Calculated properties

Compound; Case; Method; Remark; Result
clean (110)-oriented tungsten surface; one impact of a neutral 35 eV Ar atom, normal incidence, impact parameters 0.87 Å to top-layer W and 0.84 Å to W at depth 2.1 Å, slab at 0 K, depth measured from the topmost host atom, positive inward; r2SCAN molecular dynamics; one trajectory, not a mean; "substrate kinetic energy E_k at 1 fs 0.00 eV; substrate kinetic energy E_k at 6 fs 0.00 eV; substrate kinetic energy E_k at 11 fs 0.00 eV; substrate kinetic energy E_k at 16 fs 0.00 eV; substrate kinetic energy E_k at 21.3 fs 0.08 eV; substrate kinetic energy E_k at 26.4 fs 2.52 eV"
clean (111)-oriented platinum surface; one impact of a neutral 14.3 eV Xe atom, target at 0 K, bombarded at 45° to the normal, line of incidence 1.53 and 1.54 Å from two Pt atoms in the top surface plane, depth zero at the highest host atom, negative on the vacuum side; r2SCAN molecular dynamics; one trajectory, not a mean; "substrate kinetic energy E_k at 1.3 fs 0.00 eV; substrate kinetic energy E_k at 16.5 fs 0.00 eV; substrate kinetic energy E_k at 30.6 fs 0.00 eV; substrate kinetic energy E_k at 44.8 fs 0.00 eV; substrate kinetic energy E_k at 59 fs 0.01 eV; substrate kinetic energy E_k at 73.6 fs 0.07 eV"